DFT results

[ωB97M-V//r2SCAN+rVV10 with a CCSD(T) cluster correction] amorphous SiO2 with an OH coverage of 4.1 nm⁻², etch step (*O)3SiF + HF(g) → (*O)2SiF2 + *OH (HF breaking the Si-O back bond, with a neighbouring group of the surface as the proton's relay), initial bond lengths at one Si site: Si–F 1.58 Å, Si–O 1.60, 1.61, 1.63 Å, cell area 1.45 nm² (remark: r2SCAN+rVV10 missed its lab check on barriers; one patch of a glass that a learned potential made; one site of one small amorphous model; the reference surface relaxed to a lower form; the surface is metastable, as it has a lower form): activation barrier (from the adsorbed state) = 1.02 eV, transition-state energy (relative to the separated reactants) = 0.52 eV, reverse barrier = 1.85 eV
[rev-vdW-DF2//r2SCAN+rVV10] Si(100)-(2×1) surface with every surface dimer terminated by one Cl per atom, etch step (*Ge)(*Si)(*SiCl)SiCl + HCl(g) → (*Ge)(*Si)SiCl2 + *SiHCl (HCl breaking the Si-Si dimer bond; Ge in place of one of the site's Si neighbours), lateral cell area of 1.18 nm² (remark: r2SCAN+rVV10 missed its lab check on barriers; a lower path may exist): activation barrier (from the adsorbed state) = 1.59 eV, transition-state energy (relative to the separated reactants) = 1.45 eV, reverse barrier = 1.51 eV, overall barrier (largest rise from any state to a later one) = 1.59 eV